HSE06 + spin-orbit coupling run on strontium orthogermanate (Sr₂GeO₄) in P2₁/c, No. 14, holes (remark: The holes are so heavy that they may hop rather than move in bands, which the calculation assumes) finished: (S²σ/τ)_max at T = 900 K = 8.4 ×10¹⁰ W/(m K² s)
r2SCAN run on Mg₂RhIrO₆ in R3, No. 146 finished: u_rms,∥c(Mg, 298 K) = 0.075 Å, rms displacement of Mg perpendicular to c at 298 K = 0.071 Å, u_rms,∥c(Rh, 298 K) = 0.052 Å, rms displacement of Rh perpendicular to c at 298 K = 0.051 Å, u_rms,∥c(Ir, 298 K) = 0.050 Å, rms displacement of Ir perpendicular to c at 298 K = 0.049 Å